- amorphous phase of InGaZnO₄ (3 K/ps quench), In atom (bonded to 5 O at 2.04 to 2.40 Å), defect-free quenched configuration #4: DFT (r2SCAN) (remark: such values missed their lab check, which had only other elements; a learned potential made the glass) quadrupole coupling constant C_Q of ¹¹⁵In -193 MHz, quadrupolar asymmetry parameter η_Q 0.65